DFT results

Compound	Symmetry	Case	Functional	Remark	Log10 of the vacancies per host atom needed to trap half of the O (100 °C)	Log10 of the vacancies per host atom needed to trap half of the O (400 °C)	Log10 of the vacancies per host atom needed to trap half of the O (800 °C)
hexagonal tantalum diboride	No. 191	O bound to the Ta vacancy	RPBE on rescaled r²SCAN geometries	not checked against measurements; the real crystal is probably full of vacancies, unlike this ideal one	-14.3	-8.3	-5.6
orthorhombic molybdenum mononitride	No. 62	O bound to the N vacancy	DFT (r2SCAN)	not checked against measurements; the lowest interstitial has a host atom off its site, which may take a high barrier to reach; in the undisturbed crystal it would dissolve less, bind to vacancies much more strongly and perhaps move faster	-59.5	-33.0	-20.7
cubic vanadium(IV) carbide	No. 225	O bound to the V vacancy	PBEsol on rescaled r²SCAN geometries	not checked against measurements; run without spin, though r2SCAN would give the crystal moments; the lone vacancy reconstructs, with host C displaced off the lattice sites	-47.0	-25.7	-15.9
hexagonal titanium carbosilicide	No. 194	O bound to the C vacancy	r²SCAN+rVV10 on rescaled r²SCAN geometries	not checked against measurements; the lowest interstitial has a host atom off its site, which may take a high barrier to reach	-47.5	-26.3	-16.4
NbC	Fm-3m	O trapped at a vacancy of Nb	DFT (r2SCAN)	not checked against measurements	-50.2	-27.9	-17.5